Calculations on monoclinic LaYO3 (C2/m) (under biaxial strain of -3% in the (001) plane, other dimensions fixed) with DFT (PBEsol) yield an average electron effective mass of 1.19 m₀. Calculations on Co2PtCu (Cm) with MACE-MPA-0 (machine-learned potential) yield a lowest zone-center optical phonon frequency (negative if imaginary) of 101.3 1/cm. With PW91, we obtain for trigonal Zn3S2Se (P3m1) a direction-averaged hole mass mh (harmonic mean) of 0.319 m₀. Calculations on rock-salt LaAs (Fm-3m) with DFT (PBE) (remark: without LO-TO splitting) yield a highest Γ-point phonon frequency of 129 1/cm. With rSCAN, we obtain for Ba2SrHf3O9 (P4/mmm) a V/N of 14.2 Å3/atom. Calculations on trigonal Cd2AsBr (P3m1) (under biaxial strain of +1% in the (0001) plane, other dimensions fixed) with MACE-MPA-0+D3(BJ) (machine-learned potential) yield a lowest zone-center optical phonon frequency (negative if imaginary) of 26.68 1/cm. With PBE+D3(BJ), we obtain for rhombohedral BiSbSeTe2 (R3m) (biaxially strained by +3.6% in the (0001) plane) an E_strain of 16.81 meV per atom and a mean biaxial stress (tension positive) of 2.355 GPa. With GLLB-SC, we obtain for SiGe (C2/m) (+1.5% biaxial strain in the (100) plane) a direction-averaged hole mass mh (harmonic mean) of 0.136 m₀. Calculations on cubic AuIn (Fm-3m) with PBE+D3 yield a DOS within ~0.2 eV of EF of 0.354 states/eV per atom and an energy relative to the P4/mmm phase of -67.58 meV per atom. With PET-OMAD-S (machine-learned potential), we obtain for tetragonal TiIn (P4/mmm) a Voigt–Reuss–Hill shear modulus of 52.81 GPa, a Young's modulus E in the Hill approximation of 134.2 GPa, an elastic stiffness constant C11 of 174.5 GPa, an elastic stiffness constant C12 of 50.72 GPa, an elastic stiffness constant C13 of 71.22 GPa and an elastic stiffness constant C33 of 143.3 GPa. With DFT (PBEsol), we obtain for cubic Ru3O4 (Fd-3m) a DOS within ~0.4 eV of EF of 1.047 states/eV per atom, a spin polarisation near the Fermi level of -12.93 % and a largest local spin magnetic moment μ_spin of 0.399 Bohr magnetons. Calculations on tetragonal NiAu (P4/mmm) (magnetic ordering: ferromagnetic) with r2SCAN+rVV10 yield a magnetic moment per atom of 0.26 μB/atom. With DFT (PBE), we obtain for beta-CuCl a lowest zone-center optical phonon frequency (negative if imaginary) of 25.53 1/cm. Calculations on trigonal Al3PAs2 (P3m1) (biaxially strained by +0.5% in the (0001) plane) with HSE06@PBE yield a calculated direct gap Eg,dir of 2.910 eV. Calculations on monoclinic Ge2Sb2Se2Te3 (Cm) (biaxially strained by +2.4% in the (001) plane) with HSE06 hybrid DFT yield a calculated Eg of 0.00 eV. With DFT (PBE), we obtain for HfVNb2N4 (P2/m) (on the lattice of HfTaNb2N4) a DOS within ~0.2 eV of EF of 0.557 states/eV per atom, a spin polarisation near the Fermi level of 32.55 % and a largest local spin magnetic moment μ_spin of 1.167 Bohr magnetons.